Formula & Symmetry & System & Functional & Enthalpy of formation [eV per atom] & experiment \\
\hline
Ba2BiSbO6 & R-3 & - & r2SCAN & -2.24 & - \\
NaSrBiF6 & #143 & - & LDA & -3.26 & - \\
CrCl2 & Pnnm & - & r2SCAN+rVV10 & -1.45 & formation enthalpy = -94.5 kcal/mol (orthorhombic, 298 K) \\
Cs2NbOF5 & #107 & - & r2SCAN & -3.25 & - \\
tetragonal LiYO2 & - & - & r2SCAN+rVV10 & -3.19 & - \\
ZrI2 & #62 & - & vdW-DF3-opt2 & -0.93 & ZrI2 (phase not stated): formation enthalpy = -259 kJ/mol (298 K) \\
ScPtSn & F-43m & - & PBEsol & -1.02 & - \\
NiAl3Ge & #166 & - & r2SCAN & -0.04 & - \\
GaSi2As & #156 & - & r2SCAN & -0.19 & - \\
Si8BSb & I-4 & - & r2SCAN & 0.07 & - \\
LiLaTi2O6 & #146 & - & PBEsol & -3.12 & - \\
1T-TiS2 & - & - & r2SCAN+D4 & -1.52 & formation enthalpy = -1.4064 eV/atom (A (low-temperature solid), 298 K) \\
NaCoC4O4 & #215 & - & r2SCAN & -0.82 & - \\
MgPd6SnB & #131 & - & r2SCAN & -0.53 & - \\
NbNiAl & #216 & - & r2SCAN & -0.40 & - \\
Au3Tl2Bi & #187 & - & PBE & 0.05 & - \\
BiCl3 & #63 & - & optB86b-vdW & -1.18 & BiCl3 (phase not stated): formation enthalpy = -379.1 kJ/mol, or -0.9823 eV/atom (298 K) \\
rock-salt CdS & Fm-3m & - & HSE06 & -0.64 & CdS (α, wurtzite, P63mc): formation enthalpy = -34.5 kcal/mol (298 K) \\
LuAu2ScO4 & P2/m & - & r2SCAN & -2.41 & - \\
GeNb2O6 & #9 & - & r2SCAN & -2.53 & - \\
Li5CuI3Br3 & #157 & - & r2SCAN+D4 & -1.33 & - \\
BiPtI & #164 & no spin & r2SCAN+D4 & -0.25 & - \\
Ag2YBiS4 & #166 & - & r2SCAN & -0.92 & - \\
SrNbVO6 & #8 & - & r2SCAN & -2.94 & - \\
ScPd5H3 & #38 & - & PBEsol & -0.50 & - \\
La2Ni4GeP3 & P4mm & - & r2SCAN & -0.98 & - \\
MgPd2In2 & P-3m1 & - & r2SCAN & -0.62 & - \\
Ca4SiO6 & #167 & - & r2SCAN & -3.12 & - \\
Na2SrZrF8 & #97 & - & r2SCAN & -3.77 & - \\
Mo2Al3B10 & #191 & - & PBEsol & -0.18 & - \\
artroeite (PbAl(OH)2F3) & - & - & r2SCAN+rVV10 & -2.47 & - \\
Li2AlB2 & #166 & - & r2SCAN+rVV10 & -0.10 & - \\